Simulation summary

LAK on r2SCAN geometries gives an O atom (bonded to 1 In and 2 Ga; 3.71 Å from the defect) at an O vacancy holding one H (charge +1; as H on metal; the missing O was bonded to 1 In and 2 Ga; nearest metals Ga at 1.9 Å, In at 2.2 Å, Ga at 2.4 Å, Ga at 2.9 Å and Ga at 3.5 Å) in amorphous In-Ga oxide (In:Ga = 1:1) (remark: such values missed their lab check; a learned potential made the glass) an oxygen-17 quadrupolar coupling C_Q of 4.07 MHz.
HSE06 on r2SCAN geometries predicts that an O atom (bonded to 3 Ga; 2.67 Å from the defect) at an O vacancy holding one H (charge +1; as H on metal; the missing O was bonded to 3 Ga; nearest metals Ga at 1.8 Å, Ga at 2.0 Å, Ga at 2.1 Å, Ga at 3.1 Å and Ga at 3.6 Å) in amorphous In-Ga oxide (In:Ga = 1:5) (remark: such values missed their lab check; a learned potential made the glass) has an oxygen-17 quadrupolar coupling C_Q of 5.68 MHz.
HSE06 on r2SCAN geometries predicts that an O atom (neighbours Zn at 2.09 Å (which has 3 O), In at 2.11 Å (5 O), In at 2.11 Å (5 O), In at 2.33 Å (6 O); 2.56 Å from the defect) at interstitial H (charge -1; as H on metal; nearest metals Zn at 1.6 Å, In at 1.9 Å, In at 2.8 Å, Ga at 3.1 Å and In at 3.4 Å) in In-Ga-Zn oxide (amorphous, 3:2:1 metal atomic ratio) (remark: such values missed their lab check; a learned potential made the glass; usually not the lowest form at this charge; includes a lasting rearrangement of the glass; the sign means little, as η is near 1) has an oxygen-17 quadrupolar coupling C_Q of -1.82 MHz and a ηQ of 0.96.
r2SCAN with semicore states predicts that an O atom (bonded to 3 In and 1 Zn at 1.97 to 2.22 Å) in amorphous In-Ga-Zn oxide (In:Ga:Zn = 3:1:1) (defect-free, quenched sample 8) (remark: such values missed their lab check; a learned potential made the glass) has an oxygen-17 quadrupolar coupling C_Q of 0.87 MHz.
r²SCAN gives an O atom (bonded to 2 Ga and 1 Zn; 2.93 Å from the defect) at an O vacancy holding two H (charge +2; as one H on metal and a hydroxyl; the missing O was bonded to 2 Ga and 1 Zn; nearest metals Ga at 1.9 Å, Ga at 1.9 Å, Ga at 3.5 Å, Zn at 3.8 Å and Ga at 3.8 Å) in amorphous Ga-Zn oxide (Ga:Zn = 1:1) (remark: such values missed their lab check; a learned potential made the glass; includes a lasting rearrangement of the glass) an oxygen-17 quadrupolar coupling C_Q of 5.64 MHz and a ηQ of 0.74.
r²SCAN predicts that an O atom (bonded to 1 In and 2 Ga; 3.07 Å from the defect) at interstitial H (charge +1; as a hydroxyl; nearest metals Ga at 2.5 Å, In at 2.7 Å, In at 2.9 Å, Zn at 3.1 Å and Ga at 3.1 Å) in In-Ga-Zn oxide (amorphous, 2:3:1 metal atomic ratio) (remark: such values missed their lab check; a learned potential made the glass) has an oxygen-17 quadrupolar coupling C_Q of 6.17 MHz and a ηQ of 0.33.
LAK on r2SCAN geometries predicts that an O atom (bonded to 1 Ga and 2 Zn; 2.73 Å from the defect) at an O vacancy (charge 0; the missing O was bonded to 4 Zn; nearest metals Zn at 1.5 Å, Zn at 1.5 Å, Zn at 1.9 Å, Zn at 2.4 Å and Zn at 3.4 Å) in amorphous ternary oxide containing gallium and zinc in a mole ratio of 1 to 5 (remark: such values missed their lab check; a learned potential made the glass) has an oxygen-17 quadrupolar coupling C_Q of 3.39 MHz.
HSE06 on r2SCAN geometries gives an O atom (bonded to 4 Zn; 3.93 Å from the defect) at interstitial H (charge +1; as a hydroxyl; nearest metals Zn at 2.4 Å, Zn at 2.4 Å, Zn at 2.6 Å, Zn at 2.6 Å and In at 2.7 Å) in amorphous ternary oxide containing indium and zinc in a mole ratio of 1 to 5 (remark: such values missed their lab check; a learned potential made the glass) an oxygen-17 quadrupolar coupling C_Q of 2.86 MHz.
r²SCAN gives an O atom (bonded to 1 In and 3 Zn; 3.37 Å from the defect) at an O vacancy (charge +2; the missing O was bonded to 4 Zn; nearest metals Zn at 1.9 Å, Zn at 2.1 Å, Zn at 2.4 Å, Zn at 2.9 Å and Zn at 2.9 Å) in amorphous In-Zn oxide (In:Zn = 1:3) (remark: such values missed their lab check; a learned potential made the glass) an oxygen-17 quadrupolar coupling C_Q of -2.93 MHz and a ηQ of 0.81.
HSE06 on r2SCAN geometries gives an O atom (bonded to 3 In and 1 Zn; 3.12 Å from the defect) at an O vacancy holding one H (charge +1; as H on metal; the missing O was bonded to 3 In and 1 Zn; nearest metals In at 2.1 Å, In at 2.2 Å, In at 2.5 Å, Zn at 2.7 Å and In at 3.6 Å) in amorphous ternary oxide containing indium and zinc in a mole ratio of 2 to 1 (remark: such values missed their lab check; a learned potential made the glass; includes a lasting rearrangement of the glass) an oxygen-17 quadrupolar coupling C_Q of -1.46 MHz.
r2SCAN with semicore states predicts that an O atom (bonded to 3 In and 1 Ga at 1.93 to 2.27 Å) in amorphous In-Ga oxide (In:Ga = 2:1) (defect-free, quenched sample 8) (remark: such values missed their lab check; a learned potential made the glass) has an oxygen-17 quadrupolar coupling C_Q of -2.36 MHz.
LAK on r2SCAN geometries predicts that an O atom (bonded to 4 In at 2.14 to 2.29 Å) (the higher in coupling of 2 such) in amorphous-phase In2O3 (defect-free, quenched sample 5) (remark: such values missed their lab check; a learned potential made the glass) has an oxygen-17 quadrupolar coupling C_Q of 1.94 MHz.